Calculated properties

formula; space group; system; functional; result
C14 Mn2Zr; -; -; LDA; "mean density of states in a window of roughly ±0.4 eV centred on EF 1.359 states/eV per atom; highest spin magnetic moment among all atomic sites 0.000 μ_B"
cobalt nickel silicide (Co2Ni3Si10); R-3m; +1.6% biaxial strain in the (0001) plane; GGA-PBEsol; "mean density of states in a window of roughly ±0.4 eV centred on EF 0.238 states/eV per atom; E_strained − E_unstrained 6.591 meV per atom; direction-averaged in-plane stress σip (positive for tension) 5.066 GPa"